DFT results

formula & symmetry & theory & result & expt. \\
\hline
Cs5SnP3 & P21/c & r²SCAN+rVV10 & density 4.40 g/cm³; energy above competing phases 21 meV/atom; cohesive energy 2.51 eV/atom & - \\
PbHfCl6 & R-3 & r²SCAN+rVV10 & density 4.55 g/cm³; energy above competing phases 10 meV/atom; cohesive energy 4.09 eV/atom & - \\
Ge2Br & P-3m1 & rev-vdW-DF2 & density 4.46 g/cm³; energy above competing phases 64 meV/atom & - \\
Tl2La2GeSiO8 & P2_1 & DFT (r2SCAN) & density 7.29 g/cm³; energy above competing phases 14 meV/atom; cohesive energy 5.71 eV/atom & - \\
ZnB2S4 & I-4 & DFT (r2SCAN) & density 3.25 g/cm³; energy above competing phases 40 meV/atom; cohesive energy 4.27 eV/atom & - \\
Hg2SnS4 & I-42m & r²SCAN+rVV10 & density 5.94 g/cm³; energy above competing phases 62 meV/atom; cohesive energy 2.76 eV/atom & - \\
Ir2GeTe & Pmc2_1 & r²SCAN+rVV10 & density 13.78 g/cm³; energy above competing phases 266 meV/atom; cohesive energy 5.47 eV/atom; states at Fermi level 0.46 per eV per atom & - \\
Sc4AsTe3 & Cmmm & DFT (r2SCAN) & density 5.44 g/cm³; energy above competing phases 48 meV/atom; cohesive energy 4.61 eV/atom; states at Fermi level 0.55 per eV per atom & - \\
MgZn2Al2Ge2 & P-3m1 & DFT (PBEsol) & density 4.47 g/cm³; energy above competing phases 19 meV/atom; states at Fermi level 0.15 per eV per atom & - \\
magnesium antimonide (Mg3Sb2) & P-3m1 & r²SCAN+rVV10 & density 4.05 g/cm³; energy above competing phases 7 meV/atom; cohesive energy 2.69 eV/atom & density = 3.99 g/cm³ \\
Ge2Te3 & R-3 & r²SCAN+D4 & density 5.12 g/cm³; energy above competing phases 17 meV/atom & - \\
Mg2Ta2V2O9 & P-3c1 & DFT (r2SCAN) & density 6.65 g/cm³; energy above competing phases 10 meV/atom; cohesive energy 6.49 eV/atom & - \\
AuSbTe3 & R-3m & r²SCAN+D4 & density 8.32 g/cm³; energy above competing phases 56 meV/atom; states at Fermi level 0.48 per eV per atom & - \\
SrNi9 & P-1 & DFT (r2SCAN) & density 6.97 g/cm³; energy above competing phases 47 meV/atom; cohesive energy 4.33 eV/atom; states at Fermi level 0.96 per eV per atom & - \\
GeN & Cmc2_1 & DFT (r2SCAN) & density 4.84 g/cm³; energy above competing phases 95 meV/atom; cohesive energy 4.38 eV/atom & - \\
Zr3Ta2CuSn3 & P6_3/mcm & DFT (r2SCAN) & density 9.87 g/cm³; energy above competing phases 26 meV/atom; cohesive energy 5.55 eV/atom; states at Fermi level 0.61 per eV per atom & - \\
Mg3BiN & P6_3/mmc & DFT (r2SCAN) & density 5.66 g/cm³; energy above competing phases -16 meV/atom; cohesive energy 3.08 eV/atom & - \\
CoNi8 & I4/mmm & DFT (r2SCAN) & density 9.27 g/cm³; energy above competing phases -1 meV/atom; cohesive energy 4.67 eV/atom; states at Fermi level 0.82 per eV per atom & - \\
NaPbP & P6_3mc & rev-vdW-DF2 & density 5.34 g/cm³; energy above competing phases 59 meV/atom & - \\
TlIn2S4 & I-4 & DFT (r2SCAN) & density 4.66 g/cm³; energy above competing phases 129 meV/atom; cohesive energy 3.22 eV/atom; states at Fermi level 0.49 per eV per atom & - \\
MgSb3Te2 & P-3m1 & r²SCAN+rVV10 & density 6.18 g/cm³; energy above competing phases 159 meV/atom; cohesive energy 2.75 eV/atom; states at Fermi level 0.52 per eV per atom & - \\
sodium iron phosphate (NaFePO4) & Pna2_1 & r²SCAN+U & density 2.90 g/cm³; energy above competing phases 41 meV/atom & NaFePO4 (maricite, Pnma): density = 3.66 g/cm³ \\
Sr2LuS3 & P-3m1 & DFT (r2SCAN) & density 5.11 g/cm³; energy above competing phases 36 meV/atom; cohesive energy 5.09 eV/atom; states at Fermi level 0.22 per eV per atom & - \\
BaZnI4 & P2_1/c & DFT (r2SCAN) & density 4.56 g/cm³; energy above competing phases 35 meV/atom; cohesive energy 2.79 eV/atom & - \\
ScSnS3 & C2/m & DFT (r2SCAN) & density 3.54 g/cm³; energy above competing phases 51 meV/atom; cohesive energy 4.52 eV/atom & - \\
RbKHgGe & Ama2 & r²SCAN+rVV10 & density 4.82 g/cm³; energy above competing phases 25 meV/atom; cohesive energy 1.87 eV/atom & - \\
Hf3VB8 & P6/mmm & DFT (r2SCAN) & density 9.96 g/cm³; energy above competing phases 28 meV/atom; cohesive energy 7.08 eV/atom; states at Fermi level 0.22 per eV per atom & - \\
MgZn2P2 & Fdd2 & r²SCAN+rVV10 & density 3.86 g/cm³; cohesive energy 2.82 eV/atom & - \\
rocksalt calcium selenide & Fm-3m & DFT (r2SCAN) & density 3.79 g/cm³; energy above competing phases -388 meV/atom; cohesive energy 4.64 eV/atom & density = 3.77 g/cm³ (B1), cohesive energy = 185 kcal/mol \\
Be2B4C5 & I-4m2 & DFT (r2SCAN) & density 2.73 g/cm³; energy above competing phases 534 meV/atom; cohesive energy 6.01 eV/atom; states at Fermi level 0.27 per eV per atom & - \\
BaN2 & C2/c & r²SCAN+rVV10 & density 5.02 g/cm³; cohesive energy 4.70 eV/atom; states at Fermi level 0.224 per eV per atom & - \\
Sc3O4 & Fd-3m & DFT (r2SCAN) & density 3.81 g/cm³; energy above competing phases 107 meV/atom; cohesive energy 6.92 eV/atom; states at Fermi level 0.48 per eV per atom & - \\